Computed values

Task: estimate the rev-vdW-DF2 result for interstitial hydrogen in the subsurface region of stepped Ir(211) (the most weakly bound atom of an adsorbed layer of 15.1 H atoms/nm² (11 per cell), with the others left on the surface, most stable site up to 2.15 Å deep).
Answer: vertical position of H above the clean surface's outermost atoms -1.76 Å, d_min(H–Ir) 1.78 Å, distance d_H–H to the nearest neighbouring H of the overlayer 2.82 Å and Bader charge of the hydrogen atom -0.04 e

Task: estimate the rev-vdW-DF2 result for H at a subsurface interstitial site of FM Co(0001) (the most weakly bound atom of an adsorbed layer of 10.5 H atoms/nm² (5 per cell), with the others left on the surface, most stable site up to 2.15 Å deep).
Answer: vertical position of H above the clean surface's outermost atoms -0.85 Å, d_min(H–Co) 1.70 Å, distance d_H–H to the nearest neighbouring H of the overlayer 3.09 Å, Bader charge of the hydrogen atom -0.25 e and slab magnetic moment change -1.3 μ_B

Q: What does rev-vdW-DF2 give for the transition state for diffusion of H into the Si-terminated hexagonal MoSi2(10-11) surface (1.4 H atoms/nm², between its most stable site on the surface and that up to 2.15 Å deep)?
A: The vertical position of H above the clean surface's outermost atoms is -0.74 Å, the d_min(H–Mo) is 1.88 Å, the d_min(H–Si) is 1.99 Å and the Bader charge of the hydrogen atom is -0.31 e.